Calculated properties

| compound | case | theory | remark | Fermi level above the 4H-SiC VBM at which charge states +1 and 0 have equal formation energy [eV] | Fermi level above the 4H-SiC VBM at which charge states 0 and -1 have equal formation energy [eV] | Fermi level above the 4H-SiC VBM at which charge states -1 and -2 have equal formation energy [eV] |
|---|---|---|---|---|---|---|
| C on Si's site near the interface of nitrided SiO2 on 4H-SiC(11-20) | 0.9 Å into the 4H-SiC from interface 1, at a site bonded to 1 C + 2 N + 1 O | r2SCAN | one site in one model; one charge is only metastable; the same calculation in HSE06 missed its lab check | -0.21 | 2.84 | 3.37 |